Computed values

* an O vacancy with added N near the interface of amorphous Al2O3 on amorphous In3GaZn2O8, 2.6 Å into the amorphous In3GaZn2O8 from interface 1: DFT-HSE06 (remark: one site in one model; the glass itself may hold the carrier; includes a wider rearrangement of the stack; this method missed its lab check) +2/0 trap level above the valence band edge of amorphous In3GaZn2O8 1.58 eV, +2/-1 trap level above the valence band edge of amorphous In3GaZn2O8 1.55 eV
* an O vacancy with added 2 H near the interface of amorphous HfO2 on amorphous In3GaZn2O8, 0.5 Å into the amorphous In3GaZn2O8 from interface 2: HISS (remark: one site in one model; one charge is only metastable; the glass itself may hold the carrier; the same calculation in HSE06 missed its lab check) +2/0 trap level above the valence band edge of amorphous In3GaZn2O8 3.58 eV